First-principles data

When a (100) film of InGaO3 (slab thickness of about 13 Å, indexed in the ordered cell, In atoms nearest the surface replaced with Gd) is calculated with PBEsol, the electron affinity is 4.25 eV.

We ran PW91 on the (010) surface of Mg2STe (Cm) (10.8 Å film) and found that its electron affinity is 3.47 eV.

When tetragonal LaBC(100) surface (I4mm) (t_film = 8.0 Å) is calculated with LDA+SOC, the electron affinity is 1.85 eV.

When rhombohedral AsP(11-20) surface (R3m) (t_film = 9.1 Å) is calculated with LDA, the electron affinity is 5.01 eV.

When orthorhombic GaAl2Sb3(010) surface (Imm2) (t_film = 13.2 Å) is calculated with PBE, the electron affinity is 4.16 eV.

When monoclinic PbCrO4(001) surface (t_film = 3.5 Å) is calculated with PBEsol (remark: doubtful), the electron affinity is 4.88 eV.

We ran PBEsol on trigonal GeSiCSn(11-20) surface (P3m1) (t_film = 3.7 Å) and found that its electron affinity is 4.10 eV.

We ran PBE on tetragonal BVS4(100) surface (I-4) (t_film = 10.1 Å) and found that its electron affinity is 5.13 eV.

When the (11-20) surface of Sn2SiGe3 (P3m1) (8.5 Å film, hydrogen-capped) is calculated with PBE, the electron affinity is 3.76 eV.

When a sheet of 1T-SnSSe (5 layers thick) is calculated with rev-vdW-DF2 (remark: doubtful), the electron affinity is 6.32 eV.

We ran PBE on rhombohedral InGaPAs(11-20) surface (R3m) (t_film = 8.3 Å) and found that its electron affinity is 3.95 eV.

We ran r²SCAN on tetragonal Sr2GaTaO6(100) surface (I4/m) (t_film = 8.3 Å) and found that its electron affinity is 2.50 eV.